{"compound": "an As dangling bond (backed by two Ga and one Al) near the interface of Al2O3 on As-terminated GaAs(001)", "system": "1.0 Å into the GaAs from interface 2, the lower As-terminated (001) face of GaAs against Al2O3, total charge +1, reaction: among the atoms of As-H, a step that breaks As-H and forms As-H and As-As", "method": "HISS", "remark": "one path at one site in one model; a more direct path may be much lower; not checked against measurements", "energy of the transition state relative to the neutral passivated site alone and a hole at the valence edge of GaAs [eV]": 0.97}